{"compound": "protonolysis reaction MoCl4(g) + N2H4(g) → Mo(NH2NH)Cl3(g) + HCl(g)", "method": "PW6B95-D3(BJ)//ωB97X-D3(BJ)", "remark": "the same calculation in ωB97M-V missed its lab check on transition metals' reaction enthalpies", "ΔH_r(T = 298 K) [kJ/mol]": -7.7}
{"compound": "ligand-exchange pathway from In(CH3)3 + SiH2Cl2 to InH(CH3)2 + SiHCl2CH3 in the gas phase", "method": "PW6B95-D3(BJ)//ωB97X-D3(BJ)", "remark": "not checked against measurements", "ΔH_r(T = 298 K) [kJ/mol]": -38.7}
{"compound": "gas-phase reaction GeH3(OMe) → GeH4 + HCHO", "method": "CCSD(T)//PBE0-D3(BJ)", "remark": "not checked against measurements", "298 K reaction enthalpy [kJ/mol]": 100.1}
{"compound": "gas-phase reaction CH3C(O)CHO → OCHCO + CH3", "method": "rev-vdW-DF2//PBE0-D3(BJ)", "remark": "not checked against measurements", "ΔH_r(T = 298 K) [kJ/mol]": 318.5}